Computed values

Gd2GeBr2 (P-3m1) was studied in r2SCAN+rVV10, where its magnetic moment equals 0.00 μB/atom. Zn2SiS4 (I-42m) was studied in DD-RSH-CAM with spin-orbit coupling, where its theoretical excess of the least direct gap over the band gap by DD-RSH-CAM equals 0.26 eV.